formula & space group & system & functional & remark & result \\
\hline
Y2ScNiCu2Al3 & Amm2 & Cd substituting for Cu, 1 in 8 & r²SCAN & - & density of states within about 0.4 eV of the Fermi level 0.663 states/eV per atom \\
Li2 O3 Zr1 & Cmmm, orthorhombic & - & HSE & - & volume 11 Å³ per atom \\
Mo2 Ru5 & R$\bar{3}$m, rhombohedral & substitutional Au on the Ru site (site 3 of 3), 5% Au substitution & GGA-PBEsol & - & density of states within about 0.4 eV of the Fermi level 1.108 states/eV per atom \\
Ca1 O3 Sn1 & R$\bar{3}$, rhombohedral & substitutional Ba on the Ca site, site fraction 1/6 & r²SCAN & doubtful: two programs disagree under PBEsol & substitution energy 0.9 eV \\
Hg2 Te3 Zn1 & Cc, monoclinic & (010) surface, 20.3 Å thick film & HSE & - & calculated band gap 1.1 eV \\
In2 La6 Sb1 & - & (10-10) film, roughly 8 angstroms thick, using the ordered phase's crystallographic axes, outermost indium atoms replaced by zinc & HSE & - & density of states within about 0.2 eV of the Fermi level 1.131 states/eV per atom \\
Ir2 La2 Ni1 & C2/m, monoclinic & - & HISS & - & density of states within about 0.4 eV of the Fermi level 0.388 states/eV per atom \\
Ni3Au3InSn5 & P3m1 & neutral Au vacancy (site 1 of 3), 36-atom cell, from the pure elements & rev-vdW-DF2 & doubtful: it includes the strain energy of another functional's geometry & formation energy 1.1 eV \\
RuIrCu2Al8 & P422 & - & TM & - & density of states within about 0.4 eV of the Fermi level 0.435 states/eV per atom \\
Bi1 Ce1 O1 S2 & P4/nmm, tetragonal & - & r²SCAN & - & magnetic moment 0.2 μB per atom \\
In2 Pd1 Y6 & P$\bar{6}$2m, hexagonal & substitutional Zr on the Y site (14-fold site), site fraction 1/18 & MS-PBEl & doubtful: it includes the strain energy of another functional's geometry & substitution energy 0.4 eV \\
Ge1 Hf1 Mo1 & Pnma, orthorhombic & (001) surface, 12.4 Å thick film & r²SCAN & - & density of states within about 0.2 eV of the Fermi level 0.512 states/eV per atom \\
Au1 N3 Ti4 & P6$_3$/mmc, hexagonal & substitutional Cl on the N site (site 1 of 2), 16.7% Cl substitution & HSE12s+SOC & - & density of states within about 0.4 eV of the Fermi level 0.415 states/eV per atom \\
Fe3 O4 & Cmcm, orthorhombic & substitutional Ir on the Fe site (site 1 of 2), site fraction 1/18 & r²SCAN & not the ground state; doubtful: the average over energy may be far from the value at the Fermi level itself, and can even change the other way & density of states within about 0.4 eV of the Fermi level 0.379 states/eV per atom \\
Ba1 La1 Pd2 Sb2 & P$\bar{3}$m1, trigonal & (11$\bar{2}$0) surface, 9.1 Å thick film & WC & doubtful: it includes the strain energy of another functional's geometry & surface energy 0.9 J/m² \\
Mo1 O10 Ti1 V2 & P4, tetragonal & neutral vanadium-site vacancy, 28-atom simulation cell, with respect to the elemental phases & GGA-PBEsol & - & formation energy 10.6 eV \\
ScAsTe & Pnma & - & vdW-DF3-opt2 & doubtful: the gap is so narrow that the bands may be crossed or inverted & calculated band gap 0.1 eV \\
AgAuTe & C2/m & Ca substituting for Ag, 1 in 8 & r²SCAN & - & density of states within about 0.4 eV of the Fermi level 0.084 states/eV per atom \\
Au1 Bi2 Sb1 & R$\bar{3}$m, rhombohedral & (10$\bar{1}$0) surface, 6.2 Å thick film & HSE & doubtful & work function 4.5 eV \\
Co2 Mg1 Nb1 & Fm$\bar{3}$m, cubic & - & r²SCAN & - & lattice constant a 6.024 Å; density 7.144 g/cm³; mean distance to the nearest neighbour 2.608 Å; shortest distance between two atoms 2.608 Å \\
Pb2CdTe3 & Immm & - & r²SCAN & - & volume 33 Å³ per atom \\
In2 Sb4 Te9 & Cm, monoclinic & sheet, 1-layer & HSE06+D3 & - & electron effective mass 0.53 electron masses \\
MnB & Cmcm & Zr substituting for Mn, 1 in 12 & r²SCAN+rVV10 & - & density of states within about 0.4 eV of the Fermi level 0.374 states/eV per atom; spin polarisation near the Fermi level 10.55 %; net spin moment of the cell 22.78 μB; largest spin moment on one atom 2.295 μB \\
Ba1 In4 Zn1 & P2$_1$/m, monoclinic & substitutional Rb on the Ba site, site fraction 1/4 & GGA-PBEsol & - & substitution energy 1.5 eV \\
Ca1 Ge2 Pd1 Pt1 & I$\bar{4}$m2, tetragonal & (100) surface, 6.4 Å thick film & MGGAC & - & work function 4.0 eV \\
Pd2 Pt9 Ru1 & P4/mmm, tetragonal & substitutional Au on the Pt site (site 1 of 4), site fraction 1/18 & r²SCAN & - & density of states within about 0.4 eV of the Fermi level 1.353 states/eV per atom \\
Hf2Nb2Ti3C7 & R-3m & B substituting for C (next to 3 Hf and 3 Nb), 14.3% B & r²SCAN & - & density of states within about 0.4 eV of the Fermi level 0.216 states/eV per atom \\
N2 O1 Si2 & Cmc2$_1$, orthorhombic & substitutional Mo on the Si site, site fraction 1/24 & HSE & - & calculated widest gap near the Fermi level 3.058 eV; calculated gap between filled and empty levels 3.058 eV; net spin moment of the cell 2 μB \\
Nb1 Ru1 Ta1 & Fmm2, orthorhombic & - & r²SCAN & - & volume 17 Å³ per atom \\
Ag1 Al1 Te2 & I$\bar{4}$2d, tetragonal & substitutional vanadium on the Ag site, site fraction 1/8 & HSE & - & lattice constant a 6.413 Å; lattice constant c 11.99 Å; mean distance from the doped site to its 4 nearest neighbours 2.781 Å; change in volume per atom -0.058 % \\
Ca4 Se3 & R$\bar{3}$m, rhombohedral & (10$\bar{1}$1) surface, 10.6 Å thick film & MGGAC & doubtful & density of states within about 0.2 eV of the Fermi level 0.209 states/eV per atom \\
L12 PtNi3 & Pm-3m & Sc substituting for Ni, 1 in 24 & GGA-PBEsol & - & lattice constant a 3.622 Å; mean distance from the doped site to its 12 nearest neighbours 2.617 Å; change in volume per atom 1.801 % \\